First-principles data

With DFT-r2SCAN, we obtain for an O atom (bonded to 3 In; 2.74 Å from the defect) at interstitial H (charge -1; as H on metal; nearest metals In at 1.8 Å, In at 2.2 Å, In at 2.8 Å, In at 3.4 Å and In at 3.5 Å) in amorphous In2O3 (a-In2O3) (remark: not checked against measurements; a learned potential made the glass; usually not the lowest form at this charge; without the cell's charged background, about 0.2 eV higher per unit of positive charge; with the core hole its sign may differ) an O 1s binding energy shift in the initial-state approximation, relative to the O mean in the pristine film of -0.71 eV and a defect-induced initial-state shift in the O 1s binding energy of the same atom of -0.10 eV.

Calculations on the reaction cyclo[C(C(CH3)2)CHCHC(CH3)(O)CHCH]* + O* → cyclo[C(C(CH2)(CH3))CHCHC(CH3)(O)CHCH]* + OH* on Ru(10-11) with r2SCAN+rVV10//rev-vdW-DF2 (remark: not checked against measurements) yield an energy of reaction with all species adsorbed separately of 0.03 eV.

With PBE0-D3(BJ)//ωB97X-D3(BJ), we obtain for the SH⁺ + Bi + 2e⁻ fragmentation channel of gas-phase Bi(SH) under electron ionization (remark: not checked against measurements) a 0 K thermochemical threshold energy of 12.71 eV.

Calculations on the dissociation of AsCl2Br into AsCl2 and Br in the gas phase with r2SCAN-D4//ωB97X-D3(BJ) (remark: not checked against measurements) yield a bond dissociation energy (BDE) at 0 K of 2.64 eV.

Calculations on a Zn atom (bonded to 4 O at 1.95 to 2.03 Å) in amorphous InZnO_x (In/Zn = 1/3) (pristine, quenched model 4) with LAK on r2SCAN geometries (remark: such values missed their lab check; a learned potential made the glass) yield a zinc-67 quadrupolar coupling C_Q of 24.6 MHz.

With r2SCAN ΔSCF on r2SCAN+rVV10 geometries, we obtain for a surface Ta atom (bonded to H and 10 Ta; level with the adsorbate-free surface's top heavy atom; one of 2 alike) beside reacted EtOH (split into C2H5O (on Ta) and H (on Ta)) on uncovered (110) face of tantalum (adsorbed at a surface density of 0.81 × 10¹⁴ per cm²) (remark: other products may be lower) a binding energy of the Ta 4f7/2 photoemission line (zero at the Fermi level, calibrated using one measured line) of 22.03 eV, a Ta 4f7/2 binding energy shift relative to the substrate peak of 0.47 eV, a Ta 4f7/2 CLS in the initial-state approximation, relative to the substrate peak of 0.58 eV and a final-state component of the Ta 4f7/2 CLS (referenced to the substrate line) of -0.11 eV.

With rev-vdW-DF2, we obtain for the band of the O-H stretch of hydrogen-bonded OH bonded to Hf and Si (one mode per cell) at the reacting site before the step O-H* + O-HfCl3* → (O)2HfCl2* + HCl (earlier: HfCl4 binds at O-H and loses Cl as HCl) on a-SiO2 surface at a coverage of 4.1 OH/nm² (slab model with a cell area of 1.5 nm²) (remark: not checked against measurements; one small patch, and a learned potential made the glass) an infrared band strength per cell for out-of-plane polarisation of 98 km/mol.

With PBE0-D3(BJ) on r2SCAN+rVV10 geometries, we obtain for the reaction P=O + NH3 → P(NH2)-OH of one molecule with one P=O bond in borophosphosilicate glass (Si28B6P4O75, B:P:Si = 3:2:14) (for one 1.45 Å bond taken as typical, with the attacked P fourfold coordinated by O at 1.45, 1.56, 1.57 and 1.58 Å and the doubly bonded O 1-fold coordinated by P) (remark: not checked against measurements; the glass is a bond-switching model) an energy of the pre-reaction complex relative to the gas-phase molecule and the bare glass of -0.37 eV.

With transition-state theory on optB88-vdW//r2SCAN+rVV10, we obtain for the reaction O-H* + Ru(EtCp)2 → O-Ru(EtCp)* + EtCpH (Ru(EtCp)2 = bis(ethylcyclopentadienyl)ruthenium) at a full inhibitor layer of (dimethylamino)trimethylsilane (bound by SiMe3(NMe2) + H* → SiC3H9* + C2H7N; 3.9 per nm²), less one molecule per cell, on amorphous Ta2O5 with 4.7 OH per nm² (1.27 nm² cell, gas at 10 Pa) (remark: not checked against measurements; crowded by its periodic images; one patch of a glass that a learned potential made; the slab has a lower form; with estimated vibrations) a log10 of the site-normalised net rate (s⁻¹) at 150 °C, parallel reactions not considered of -20.7, a log10 of the site-normalised net rate (s⁻¹) at 250 °C, parallel reactions not considered of -17.2 and a log10 of the site-normalised net rate (s⁻¹) at 350 °C, parallel reactions not considered of -14.8.

With r2SCAN+rVV10, we obtain for a shorted metal-ferroelectric-metal structure of Pca2_1 Hf0.5Zr0.5O2(001) with Ti-terminated TiN(111) as top and bottom electrodes (4 cation planes thick, ordered alloy, rock-salt TiN strained to fit the film, abrupt single-domain model, polarization counted from cubic fluorite, polarity named as it started, at the interface that the polarization points toward) (remark: not checked against measurements; the film didn't stay uniform, so its phase and any polarization are only the starting ones; the film reconstructed here) a height of the first electrode layer above the film's outermost cations of 2.65 Å, a corrugation of the electrode plane nearest the film of 0.21 Å, a Bader charge per unit area of the electrode half nearer the interface of 5.87 e/nm², an average Bader charge of the film's outermost O atoms of -1.42 e and a maximum height of the film's O atoms above its outermost cation plane of 1.56 Å.

With transition-state theory on r2SCAN-D4//PBE0-D3(BJ), we obtain for the gas-phase reaction Si(iBu)Cl3 → SiHCl3 + Me2C=CH2 (remark: not checked against measurements) a log10 of the HPL rate constant k∞ in s⁻¹ at 200 °C of -17.0, a log10 of the HPL rate constant k∞ in s⁻¹ at 300 °C of -11.8 and a log10 of the HPL rate constant k∞ in s⁻¹ at 400 °C of -8.1.

Calculations on the open step along [11-2] on the (111) surface of scandium trialuminide (Al3Sc) (L12 structure, unreconstructed, one layer high, from the vicinal (243) surface with terraces 8.6 Å wide, lowest-energy edge termination in PBEsol at midway chemical potentials, whose least coordinated atom is Sc with 6 neighbours, with 0.33 more Sc atoms per period than the crystal and its terraces would have, mean over the Al atoms with 9 neighbours within 3.46 Å) with DFT-PBEsol yield an outward relaxation perpendicular to the vicinal surface relative to the bulk-terminated position of 0.14 Å and a mean bond-length relaxation (d − d_bulk)/d_bulk of 0.5 %.